DFT results

formula, symmetry, system, functional, result
CaIrO3, "P6322, hexagonal", under biaxial strain of +1% in the (0001) plane, OFR2, "density of states within about 0.2 eV of the Fermi level 0.561 states/eV per atom; energy relative to the unstrained cell 1.674 meV/atom; mean in-plane stress, positive in tension 1.877 GPa"
Nb2AlC MAX phase, "P63/mmc, hexagonal", "+3.6% uniaxial deformation along [11-20], cell otherwise fixed", AM05, density of states within about 0.2 eV of the Fermi level 0.419 states/eV per atom